{"compound": "CaMg", "space_group": "R-3m, rhombohedral", "system": "atomic ordering with C2/m symmetry", "method": "GGA-PBE", "density of states N(E) averaged over approximately EF ± 0.4 eV [states/eV per atom]": 0.949, "energy relative to the R-3m ordering [meV/atom]": 0.009}
{"compound": "ReCoP", "space_group": "Pnma", "method": "LDA", "density of states N(E) averaged over approximately EF ± 0.4 eV [states/eV per atom]": 0.818}